Simulation summary

KN3 (space group R-3m) | HSE06 | calculated band-gap energy: 5.5 eV